First-principles data

Ta2GaCl6 (C2/m, #12) by r²SCAN+rVV10 → heat of formation -1.3 eV atom⁻¹
Mg3La3IrPd2 (P-62m, #189) by PET-OMat-S (machine-learned potential) → heat of formation -0.6 eV atom⁻¹
WCo (Pmma, #51) by RPA@r²SCAN (remark: doubtful: it includes the strain energy of another functional's geometry) → heat of formation 0.1 eV atom⁻¹
Zr4FeIr3 (I4/mmm, #139) by HSE06 → heat of formation -0.8 eV atom⁻¹
CuAl2PTe2 (I-4m2, #119) by PBEsol → heat of formation -0.3 eV atom⁻¹
C6H21AlN3P (Cc, #9) by PET-OMAD-S+D3(BJ) (machine-learned potential) → heat of formation -0.1 eV atom⁻¹
C32H34N2O2Te2 (P-1, #2) by PBEsol (remark: doubtful: it includes the strain energy of another functional's geometry) → heat of formation -0.1 eV atom⁻¹
Sc2InGaO6 (R3), R3 order with 33% unlike pairs by r2SCAN → heat of formation -2.8 eV atom⁻¹
BaMn3O4 (Cmmm, #65) by r2SCAN (remark: doubtful: it includes the strain energy of another functional's geometry) → heat of formation -2.0 eV atom⁻¹
AuInSTe (R3m, #160) by PBEsol+SOC (remark: doubtful: it includes the strain energy of another functional's geometry) → heat of formation -0.1 eV atom⁻¹
PbReF6 (R-3m, #166) by HSE06 → heat of formation -2.3 eV atom⁻¹
Na3AsS4 (I-42m, #121) by PBEsol → heat of formation -0.7 eV atom⁻¹